CSi3 [P3m1] by HSE => DOS within ~0.4 eV of E$_F$ 0.108 states/eV per atom